BaSr₃Ag₄In₄ in Pm was studied in PET-OMat-S (machine-learned potential), where its volume equals 29.2 Å^3/atom.
SrCaSb4 in P-1 (-1% biaxial strain in the (001) plane) was studied in DFT (r2SCAN), where its volume equals 30.7 Å^3/atom.